Computed values

* phosphosilicate glass with one P to eight Si (modelled as Si32P4O74), reaction P-O + H2S → P-SH + H-O of one molecule with one P-O bond, at one 1.58 Å bond picked for a low transition state, with the attacked P bonded to 4 O, and the leaving O to 1 P and 1 Si at an angle of 143° to the bond: r2SCAN+rVV10 (remark: the glass is a bond-switching model) ZPVE contribution to the reactant-complex energy (w.r.t. the infinitely separated molecule and glass) 0.06 eV, change in zero-point energy on reaction (from the free molecule and the empty glass) 0.14 eV
* Si₂₈B₆P₄O₇₅ glass (a borophosphosilicate with Si, B and P in the atomic proportions 14:3:2), reaction B-O + HBr → B-Br + H-O of one molecule with one B-O bond, at one 1.37 Å bond between the attacked B (bonded to 3 O) and the leaving O (bonded to 1 B and 1 Si, bond angle 118°), selected for its low transition state: r2SCAN+rVV10 (remark: the glass is a bond-switching model) ZPVE contribution to the reactant-complex energy (w.r.t. the infinitely separated molecule and glass) 0.04 eV
* a-HfSiO₄, reaction Si-O + HBr → Si-Br + H-O of one molecule with one Si-O bond, for cleavage of one 1.6 Å bond chosen for its low transition- and final-state energies, with attack on Si bound to 4 O and the leaving O bridging 2 Si at 130°: r2SCAN+rVV10 (remark: a learned potential made the glass; other bonds change too) ZPVE contribution to the reactant-complex energy (w.r.t. the infinitely separated molecule and glass) 0.06 eV
* amorphous silicon oxycarbide with 9% C and no H (modelled as Si42C10O64), reaction Si-O + CH3OH → Si-OCH3 + H-O of one molecule with one Si-O bond, at one 1.67 Å bond picked for a low transition state, with the attacked Si bonded to 4 O, and the leaving O to 2 Si at an angle of 133° to the bond: r2SCAN+rVV10 (remark: the glass is a bond-switching model; other bonds change too) ZPVE contribution to the reactant-complex energy (w.r.t. the infinitely separated molecule and glass) 0.08 eV
* a-ZrSiO₄, reaction Si-O + NH3 → Si-NH2 + H-O of one molecule with one Si-O bond, for cleavage of one typical Si–O bond of length 1.68 Å, Si center bound to 4 O, departing O bound to 2 Si and 1 Zr, angles at O of 87° and 123° to the bond: r2SCAN+rVV10 (remark: a learned potential made the glass; other bonds change too) ZPVE contribution to the reactant-complex energy (w.r.t. the infinitely separated molecule and glass) 0.17 eV, change in zero-point energy on reaction (from the free molecule and the empty glass) 0.11 eV
* a-GeS₂, reaction Ge-S + NH3 → Ge-NH2 + H-S of one molecule with one Ge-S bond, for one 2.14 Å Ge–S bond chosen for its low-energy transition state, attacked Ge coordinated by 3 S, leaving S by 2 Ge, Ge–S–Ge angle 100°: r2SCAN+rVV10 (remark: a learned potential made the glass) ZPVE contribution to the reactant-complex energy (w.r.t. the infinitely separated molecule and glass) 0.12 eV
* a-SnO₂, reaction Sn-O + H2 → Sn-H + H-O of one molecule with one Sn-O bond, one bond selected for low E_TS, r = 2.05 Å, CN(attacked Sn) = 5 O, CN(leaving O) = 3 Sn, θ(Sn–O–Sn) = 102° and 131° relative to the bond: r2SCAN+rVV10 (remark: a learned potential made the glass; other bonds change too) ZPVE contribution to the reactant-complex energy (w.r.t. the infinitely separated molecule and glass) 0.17 eV
* a-SiO₂ (1 OH per 6 Si, Si₃₆O₇₅H₆ supercell), reaction Si-O + CH3OH → Si-OCH3 + H-O of one molecule with one Si-O bond, scission of a representative 1.62 Å bond, with 4 O around the attacked silicon and 2 Si subtending 128° at the leaving oxygen: r2SCAN+rVV10 (remark: the glass is a bond-switching model) ZPVE contribution to the reactant-complex energy (w.r.t. the infinitely separated molecule and glass) 0.13 eV, change in zero-point energy on reaction (from the free molecule and the empty glass) 0.10 eV
* a-Nb₂O₅, reaction Nb-O + H2 → Nb-H + H-O of one molecule with one Nb-O bond, scission of a representative 1.89 Å bond, with 7 O around the attacked niobium and 2 Nb subtending 139° at the leaving oxygen: r2SCAN+rVV10 (remark: a learned potential made the glass) ZPVE contribution to the reactant-complex energy (w.r.t. the infinitely separated molecule and glass) 0.11 eV
* fluorosilicate glass (SiOF) with 7% F (modelled as Si36F8O68), reaction Si-O + HBr → Si-Br + H-O of one molecule with one Si-O bond, at one 1.62 Å bond picked for a low transition state, with the attacked Si bonded to 1 F and 3 O, and the leaving O to 2 Si at an angle of 133° to the bond: r2SCAN+rVV10 (remark: the glass is a bond-switching model) ZPVE contribution to the reactant-complex energy (w.r.t. the infinitely separated molecule and glass) 0.03 eV, change in zero-point energy on reaction (from the free molecule and the empty glass) 0.13 eV
* silicon (amorphous, hydrogenated, 10 at.% H, cell formula H₁₂Si₁₀₈), reaction Si-H + HCl → Si-Cl + H2 of one molecule with one Si-H bond, one 1.5 Å bond picked to give a low product, attacked Si with 1 H + 3 Si and leaving H with 1 Si: r2SCAN+rVV10 (remark: a learned potential made the glass; some cells of the glass have a lower form) ZPVE contribution to the reactant-complex energy (w.r.t. the infinitely separated molecule and glass) 0.05 eV, ZPE correction to the TS energy (relative to the gas-phase molecule and the empty glass) 0.00 eV, reaction zero-point correction ΔZPE (vs. free gas and empty glass, by-product outgassed) -0.07 eV